Calculated properties

* Al4 Cu1 Rh1 [P4/mmm, no. 123]: PET-OMAD-S (machine-learned potential) (remark: without LO-TO splitting) ω_max(Γ) 385 cm^-1